## monoclinic hafnium dioxide, nearest-neighbor Ta_Hf–H_i pair, charge 0, C1 symmetry, local vibrational mode: the 2nd highest of 3
PBEsol at r2SCAN's lattice results
harmonic wavenumber: 1230 cm-1

## low-density amorphous structure of InGaZnO4 at 4.75 grams per cubic centimetre, O atom (bonded to 2 In and 1 Ga; 2.91 Å from the defect) at interstitial H (charge -1; as a hydroxyl; nearest metals Zn at 2.6 Å, In at 2.8 Å, In at 2.8 Å, Zn at 2.9 Å and Zn at 3.1 Å)
r²SCAN results
remark: not checked against measurements; a learned potential made the glass; it may ionize in a larger cell; metals trap two of the electrons, and in HSE06 such forms are almost never as stable as charge +1; without the cell's charged background, about 0.2 eV higher per unit of positive charge; with the core hole its sign may differ
initial-state O 1s binding-energy shift (relative to its element's mean in the defect-free film): 0.02 eV
initial-state O 1s binding-energy shift (relative to the same atom without the defect): -0.07 eV

## non-crystalline RuO2 skin on Ru(0001) carrying 3.8 OH groups per nm² (native oxide of ruthenium, modelled), reaction O-H* + SiMe2(NMe2)2 → O-SiMe2(NMe2)* + HNMe2 (SiMe2(NMe2)2 = bis(dimethylamino)dimethylsilane), 1.57 nm² cell
optB88-vdW//r2SCAN+rVV10 results
remark: not checked against measurements; its electronic state is in doubt; one patch of a glass that a learned potential made; the gaseous product is hardly bound there
reaction energy (from the separated reactants to the adsorbed products): -1.18 eV

## the asymmetric 46.8° grain boundary (1 -12 8)/(14 -3 2) (Σ19) in fcc Rh
r2SCAN + Landauer transport results
remark: this method missed its lab check
specific resistance: 0.329 fΩ m²
mean electron reflection probability (incident from the (1 -12 8) grain): 43.3 %
mean electron reflection probability (incident from the (14 -3 2) grain): 43.9 %
Landauer conductance per area: 1.327 ×10¹⁵ S/m²

## ordered Hf0.5Zr0.5O2 [Pc, no. 7], Cu_Hf, polar orthorhombic phase, Hf and Zr in alternate (001) planes, charge -2, spin 1/2, about C1 symmetry, nucleus: Hf with 7 O at 2.04 to 2.30 Å, 3.65 Å from the atom with the most spin
HSE06 results
remark: hardly checked against measurements for such a metal; the isotropic part lacks core polarization
principal ¹⁷⁷Hf hyperfine value (smallest in size): 1.75 MHz
principal ¹⁷⁷Hf hyperfine value (middle in size): 1.96 MHz
principal ¹⁷⁷Hf hyperfine value (largest in size): 3.17 MHz

## CH3C(N)NH2(a) → CH3C(N)NH(a) + H(a) on the Co(0001) facet
harmonic transition-state theory on r2SCAN+rVV10//rev-vdW-DF2 results
remark: the same calculation in rev-vdW-DF2 missed its lab check on barriers
log10 of the forward rate constant in s⁻¹ (200 °C): 2.8
log10 of the forward rate constant in s⁻¹ (300 °C): 4.4
log10 of the forward rate constant in s⁻¹ (400 °C): 5.6
log10 of the backward rate constant in s⁻¹ (300 °C, per site at unit coverages): 1.6

## gas-phase ion-pair formation e⁻ + SnF4(NCMe) → SnF3(NCMe)⁺ + F⁻ + e⁻, NCMe: acetonitrile
PBE0-D3(BJ)//ωB97X-D3(BJ) results
remark: not checked against measurements
thermochemical threshold energy at 0 K: 8.75 eV

## gallium(III) arsenide [F-43m, no. 216], Si on As's site at the Ga core of the 90° Shockley partial, Burgers vector 1/6⟨112⟩, line along ⟨110⟩, glide plane (111), core structure: glide set, with the double-period reconstruction, one defect per 16.0 Å of line
r²SCAN results
remark: this method missed its lab check in Si; includes the potential of a charged line, which depends on the cell
binding energy to the dislocation (positive if they attract, Fermi level 0.21 eV above the valence band): 0.57 eV
binding energy to the dislocation (positive if they attract, Fermi level 0.82 eV above the valence band): 0.01 eV